{"formula": "MgZnS2", "sg": "#115", "xc": "HSE06 with spin-orbit coupling where it matters, at 300 K", "density-of-states mass of the electrons in HSE06 [mₑ]": 0.23}
{"formula": "Pb2TeSe", "sg": "#166", "xc": "HSE06 with spin-orbit coupling where it matters, at 300 K", "density-of-states mass of the electrons in HSE06 [mₑ]": 0.15}
{"formula": "Ba6BiP3", "sg": "P21/m", "xc": "HSE06 with spin-orbit coupling where it matters, at 300 K", "density-of-states mass of the electrons in HSE06 [mₑ]": 0.70}
{"formula": "Zn2TeSe", "sg": "#160", "xc": "HSE06 with spin-orbit coupling where it matters, at 300 K", "density-of-states mass of the electrons in HSE06 [mₑ]": 0.14}
{"formula": "Mg3Se2S", "sg": "#36", "xc": "HSE06 with spin-orbit coupling where it matters, at 300 K", "density-of-states mass of the electrons in HSE06 [mₑ]": 0.23}
{"formula": "cubic spinel zinc gallate", "xc": "HSE06 with spin-orbit coupling where it matters, at 300 K", "density-of-states mass of the electrons in HSE06 [mₑ]": 0.28}
{"formula": "MgIn2GeN4", "sg": "#121", "xc": "HSE06 with spin-orbit coupling where it matters, at 300 K", "density-of-states mass of the electrons in HSE06 [mₑ]": 0.17}
{"formula": "Cd2Ge2AsP3", "sg": "C2", "xc": "HSE06 with spin-orbit coupling where it matters, at 300 K", "density-of-states mass of the electrons in HSE06 [mₑ]": 0.09}
{"formula": "MgZn4Se5", "sg": "#156", "xc": "HSE06 with spin-orbit coupling where it matters, at 300 K", "density-of-states mass of the electrons in HSE06 [mₑ]": 0.15}
{"formula": "SrGeSe2", "sg": "#62", "case": "carriers: electrons", "xc": "HSE06 with spin-orbit coupling where it matters, at 300 K", "density-of-states mass of the electrons in HSE06 [mₑ]": 0.83}
{"formula": "BaB2S4", "sg": "#9", "xc": "HSE06 with spin-orbit coupling where it matters, at 300 K", "density-of-states mass of the electrons in HSE06 [mₑ]": 2.18}